{"compound": "clean W(110) surface", "system": "reaction [C5H14NSi]* + HfCp2Cl2 → Cl* + [C5H14NSi]Hf(C5H5)2Cl* (HfCp2Cl2 = dichlorobis(cyclopentadienyl)hafnium) at a full inhibitor layer of (dimethylamino)trimethylsilane (bound by SiMe3(NMe2) → SiC5H14N* + ½ H2; 2.0 per nm²), 1.48 nm² of surface per supercell", "method": "r2SCAN+rVV10", "Bader charge of the reacting W atom at the transition state [e]": 0.16, "Bader charge of the reacting N atom at the transition state [e]": -1.47, "Bader charge of the reacting Hf atom at the transition state [e]": 1.96, "Bader charge of the reacting Cl atom at the transition state [e]": -0.68}